compound & symmetry & functional & computed band gap Eg [eV] \\
\hline
CO2 & P42/mnm & evGW0@r2SCAN & 10.96 \\